{"formula": "(111) face of TiN with a full O adlayer, one-third H-capped, occupying the positions of the missing next N layer", "case": "surface Ti atom (bonded to 2 O and 3 N, and to N of the adsorbate; 1.0 Å below the adsorbate-free surface's top heavy atom; one of 2 alike) beside adsorbed atomic N, coverage 1.08 per nm²", "xc": "r2SCAN on r2SCAN+rVV10 geometries", "remark": "an idealized termination; a bond of the surface opens", "Bader charge of Ti (ground state) [e]": 2.02, "Bader charge of Ti (with the core hole, counting its charge) [e]": 1.65}
{"formula": "bare C54-TiSi2(001)", "case": "surface Ti atom (bonded to 7 Si, and to N of the adsorbate; 0.1 Å below the adsorbate-free surface's top heavy atom) beside intact adsorbed N2, coverage 0.64 per nm²", "xc": "r2SCAN on r2SCAN+rVV10 geometries", "remark": "the thin slab distorts; the surface is metastable, as it has a lower form; a bond of the surface opens", "Bader charge of Ti (ground state) [e]": 1.34, "Bader charge of Ti (with the core hole, counting its charge) [e]": 0.94}